DFT results

When interstitial O near the interface of amorphous SiO2 on amorphous InGaZnO4 (5.7 Å into the amorphous InGaZnO4 from interface 1, bonded to 1 In + 1 O + 1 Zn at charge +2, bonded to 2 Ga + 1 In + 1 Zn at charge -2) is calculated with HISS (remark: one site in one model; a metastable level in HSE06; not converged with the cell's size; an unsure charge correction; its depth differs with its charge; the same calculation in HSE06 missed its lab check), the +2/+1 trap level above the valence band edge of amorphous InGaZnO4 is 2.02 eV.